DFT results

When an O vacancy near the interface of amorphous Al2O3 on amorphous SiO2 (1.4 Å into the amorphous SiO2 from interface 2, at a site bonded to 1 Al + 1 Si) is calculated with HISS (remark: one site in one model; not converged with the cell's size; the same calculation in HSE06 missed its lab check), the +2/0 CTL referenced to the VBM of amorphous Al2O3 is 3.72 eV. When a Ga vacancy near the interface of Al2O3 on GaN(0001) (in GaN, 4.2 Å from interface 2 (GaN (000-1), N face, against Al2O3), 4 N neighbours) is calculated with hybrid DFT (HSE06) (remark: one site in one model; this method missed its lab check), the -1/-2 CTL referenced to the VBM of amorphous Al2O3 is 3.28 eV, the depth of the (-1/-2) defect level below the conduction band edge of amorphous Al2O3 is 2.16 eV, the E(-2/-3) − EV, with EV of GaN is 2.19 eV, the trap depth below the GaN conduction band edge, -2/-3 transition is 1.02 eV, the -2/-3 CTL referenced to the VBM of amorphous Al2O3 is 3.67 eV and the depth of the (-2/-3) defect level below the conduction band edge of amorphous Al2O3 is 1.77 eV. We ran hybrid DFT (HSE06) on near-interface N vacancy in Al2O3/Al0.25Ga0.75N(0001) (6.1 Å inside Al0.25Ga0.75N from its N-polar (000-1) interface with Al2O3 (interface 2), bonded to 1 Al and 3 Ga) (remark: one site in one model; this method missed its lab check) and found that its +1/0 CTL referenced to the VBM of amorphous Al2O3 is 4.37 eV, its depth of the (+1/0) defect level below the conduction band edge of amorphous Al2O3 is 1.06 eV, its E(0/-1) − EV, with EV of Al0.25Ga0.75N is 3.53 eV, its trap depth below the Al0.25Ga0.75N conduction band edge, 0/-1 transition is 0.18 eV, its 0/-1 CTL referenced to the VBM of amorphous Al2O3 is 4.58 eV and its depth of the (0/-1) defect level below the conduction band edge of amorphous Al2O3 is 0.85 eV. When missing O atom near the interface of amorphous Al2O3 with amorphous InGaZnO4 (2.0 Å deep in the a-Al2O3 layer measured from interface 2, bonded to 2 Al) is calculated with hybrid DFT (HSE06) (remark: one site in one model; one charge is only metastable; not converged with the cell's size; a lower structure may be missing; this method missed its lab check), the +2/0 CTL referenced to the VBM of amorphous Al2O3 is 3.65 eV and the depth of the (+2/0) defect level below the conduction band edge of amorphous Al2O3 is 1.79 eV. We ran hybrid DFT (HSE06) on missing O atom near the interface of amorphous Al2O3 with amorphous InGa3Zn2O8 (4.0 Å deep in the a-Al2O3 layer measured from interface 2, bonded to 3 Al) (remark: one site in one model; one charge is only metastable; the defect moves or rebonds away from this site; a lower structure may be missing; this method missed its lab check) and found that its +2/0 CTL referenced to the VBM of amorphous Al2O3 is 4.02 eV and its depth of the (+2/0) defect level below the conduction band edge of amorphous Al2O3 is 1.42 eV. We ran hybrid DFT (HSE06) on oxygen vacancy (V_O) in the vicinity of the Al2O3/Si(001) interface (interface 1: Al2O3/top Si(001) face, depth into amorphous Al2O3: 5.4 Å, site coordination: 4 Al) (remark: one site in one model; one charge is only metastable; not converged with the cell's size; a lower structure may be missing; this method missed its lab check) and found that its +2/0 CTL referenced to the VBM of amorphous Al2O3 is 4.23 eV and its depth of the (+2/0) defect level below the conduction band edge of amorphous Al2O3 is 1.20 eV. We ran hybrid DFT (HSE06) on missing O atom near the interface of amorphous Al2O3 with amorphous In3GaZn2O8 (at a depth of 0.4 Å in amorphous Al2O3 from interface 2, with 2 Al and 2 Zn nearest neighbors) (remark: one site in one model; one charge is only metastable; a lower structure may be missing; this method missed its lab check) and found that its +2/0 CTL referenced to the VBM of amorphous Al2O3 is 3.83 eV and its depth of the (+2/0) defect level below the conduction band edge of amorphous Al2O3 is 1.61 eV. When missing O atom near the interface of amorphous Al2O3 with amorphous InGaZn4O7 (at a depth of 0.7 Å in amorphous Al2O3 from interface 1, with 2 Al and 1 Zn nearest neighbors) is calculated with hybrid DFT (HSE06) (remark: one site in one model; one charge is only metastable; includes a wider rearrangement of the stack; not converged with the cell's size; a lower structure may be missing; this method missed its lab check), the +2/0 CTL referenced to the VBM of amorphous Al2O3 is 3.10 eV and the depth of the (+2/0) defect level below the conduction band edge of amorphous Al2O3 is 2.34 eV. We ran hybrid DFT (HSE06) on a gallium dangling bond back-bonded to three arsenic atoms near the interface of Al2O3 with the (110) surface of In0.5Ga0.5As (depth 0.8 Å in In0.5Ga0.5As, interface 2 = lower (110) In0.5Ga0.5As face meeting Al2O3) (remark: one site in one model; one charge is only metastable; this method failed its lab check on Si and SiC) and found that its 0/-1 CTL referenced to the VBM of amorphous Al2O3 is 4.52 eV and its depth of the (0/-1) defect level below the conduction band edge of amorphous Al2O3 is 0.92 eV. When arsenic on the indium site near the Al2O3/InAs(001) interface (In-terminated InAs) (6.8 Å into the InAs from interface 1, the upper cation-terminated (001) face of InAs against Al2O3, at a site bonded to 4 As) is calculated with hybrid DFT (HSE06) (remark: one site in one model; one charge is only metastable; this method missed its lab check), the +1/0 CTL referenced to the VBM of amorphous Al2O3 is 2.89 eV and the depth of the (+1/0) defect level below the conduction band edge of amorphous Al2O3 is 2.54 eV. We ran hybrid DFT (HSE06) on interstitial H near the interface of amorphous Al2O3 on bixbyite In2O3(001) (7.3 Å into the bixbyite In2O3 from interface 1, bonded to 1 O at charge +1, bonded to 2 In at charge -1) (remark: one site in one model; one charge is only metastable; its depth differs with its charge; this method missed its lab check) and found that its +1/-1 CTL referenced to the VBM of amorphous Al2O3 is 3.93 eV and its depth of the (+1/-1) defect level below the conduction band edge of amorphous Al2O3 is 1.51 eV.